Computed values

Calculations on cubic Zr-Ir-Co-Al compound ZrIrCoAl in F-43m with PBEsol (remark: without LO-TO splitting) yield a highest zone-center phonon frequency of 287 cm-1. Calculations on tetragonal lithium silver indium telluride LiAgIn₂Te₄ in I-4 (in the LiAgGa₂Te₄ lattice) with r2SCAN yield a mean distance to the nearest neighbour of 2.654 Å and a mean distance from the In site to its 4 nearest neighbours of 2.748 Å. Calculations on monoclinic yttrium indium iodide YInI₄ in C2/m with HSE06 yield a calculated band gap of 1.77 eV. With r2SCAN+SOC, we obtain for YPd2ZnGa2 in P-3m1 a volume of 17.6 Å³/atom. Calculations on tetragonal La-Zn-Al compound LaZn₂Al₂ in P4/mmm (in the SrZn₂Al₂ lattice) with optPBE-vdW yield a lowest optical phonon at the zone centre (negative if imaginary) of 99.08 cm⁻¹. Calculations on rhombohedral Sn₃CdSSe₃ in R3m with HSE06 (remark: doubtful: the cells may differ in a second way, such as a distortion that only some of them made, so their differences needn't come from the stated change) yield a volume of 25.5 Å³/atom. With PBEsol, we obtain for tetragonal HfZrSiGeO₈ in I-4m2 a shear modulus (Hill average) of 94.76 GPa, a Young's modulus (Hill average) of 248.0 GPa, an elastic constant C11 of 385.3 GPa, an elastic constant C12 of 76.32 GPa, an elastic constant C13 of 146.7 GPa and an elastic constant C33 of 459.4 GPa. With r2SCAN, we obtain for Pb2Zn2S3Te in Pm a calculated smallest direct gap of 2.116 eV. Calculations on LaY5Mo2O12 in P1 with HISS yield a volume of 14.4 Å³/atom. With SCAN, we obtain for BeS in P42/mnm a calculated band gap of 3.77 eV. In the lab, BeS (F-43m) shows a band gap of 5.5 eV. With SevenNet-0 (machine-learned potential), we obtain for rhombohedral CuGePSe in R3m (remark: without LO-TO splitting) a highest zone-center phonon frequency of 283 cm-1. With PET-OMat-S (machine-learned potential), we obtain for trigonal strontium calcium oxide Sr₂CaO₃ in P-3m1 (remark: without LO-TO splitting) a highest zone-center phonon frequency of 449 cm-1. With r2SCAN, we obtain for rhombohedral Ge₃Si in R3m ((0001)-plane biaxial strain: +2%) a lattice constant a of 4.045 Å, a lattice constant c of 19.30 Å, a density of 4.482 g/cm³, a mean distance to the nearest neighbour of 2.430 Å, a shortest distance from Si to its first shell of neighbours of 2.402 Å and a longest distance from Si to its first shell of neighbours of 2.454 Å. Calculations on rhombohedral yttrium rhodium hydride YRhH₆ in R-3m with HSE06 yield a lowest optical phonon at the zone centre (negative if imaginary) of 81.61 cm⁻¹. Calculations on Ni6Te3Se in R3 with r2SCAN (remark: without LO-TO splitting) yield a highest zone-center phonon frequency of 265 cm-1. With HSE06+D3(BJ), we obtain for monoclinic titanium tin selenide TiSn₂Se₆ in C2/m a calculated band gap of 0.46 eV.